Computed values

| Compound | Symmetry | System | Method | Remark | Result |
|---|---|---|---|---|---|
| TlDySe2 | R-3m | at 300 K | r2SCAN+rVV10 | - | lattice thermal conductivity 1.6 W/(m K); isotopically pure lattice thermal conductivity 1.6 W/(m K); lattice thermal conductivity in 100 nm grains 1.2 W/(m K); lattice thermal diffusivity 1.1 mm²/s; isochoric heat capacity 1.43 MJ/(m³ K); heat capacity weighted anharmonic linewidth percent of frequency 2.5 |
| (NH4)2SrFe(CN)6·2H2O | C2/c | electrons | r2SCAN + spin-orbit coupling | The electrons are so heavy that they may hop rather than move in bands, which the calculation assumes | Seebeck coefficient at 600 K (doping 1e+18 per cm³) -754 μV/K; Seebeck coefficient at 600 K (doping 1e+19 per cm³) -555 μV/K; Seebeck coefficient at 600 K (doping 1e+20 per cm³) -357 μV/K; Seebeck coefficient at 600 K (doping 1e+21 per cm³) -160 μV/K |
| SnSeS | C2/m | at 300 K | r2SCAN+rVV10 | - | frequency below which heat is carried (50%) 46 cm-1; frequency below which heat is carried (90%) 110 cm-1 |
| AlIn2N3 | Cmc2_1 | - | HSE06 | - | electronic permittivity 5.66; refractive index 2.38; birefringence 0.021; reflectance below the gap 0.166; electronic polarisability 11.8 Å³ per formula unit |
| BaTe2F10 | C2/c | holes | HSE06 + spin-orbit coupling | - | Seebeck coefficient at 300 K (doping 1e+18 per cm³) 726 μV/K; Seebeck coefficient at 300 K (doping 1e+19 per cm³) 528 μV/K; Seebeck coefficient at 300 K (doping 1e+20 per cm³) 332 μV/K; Seebeck coefficient at 300 K (doping 1e+21 per cm³) 153 μV/K |
| τ-AlMn | - | at T = 300 K | r2SCAN | - | frequency below which heat is carried in 100 nm grains (50%) 166 cm-1; frequency below which heat is carried in 100 nm grains (90%) 276 cm-1 |
| double perovskite Ba2ScTaO6 | Fm-3m | - | r2SCAN | - | electronic permittivity 4.55; ionic permittivity 33.9; refractive index 2.13; birefringence 0.000; reflectance below the gap 0.131; electronic polarisability 18.1 Å³ per formula unit |
| ThNaKF6 | P-3 | holes | r2SCAN + spin-orbit coupling | The holes are so heavy that they may hop rather than move in bands, which the calculation assumes | Seebeck coefficient at 900 K (doping 1e+18 per cm³) 880 μV/K; Seebeck coefficient at 900 K (doping 1e+19 per cm³) 681 μV/K; Seebeck coefficient at 900 K (doping 1e+20 per cm³) 483 μV/K; Seebeck coefficient at 900 K (doping 1e+21 per cm³) 283 μV/K |